Calculated properties

Ti3AuAl2 (space group P4/mmm, no. 123) was studied in MACE-MPA-0 (machine-learned potential), where its formation energy from the elements equals -0.4 eV atom⁻¹.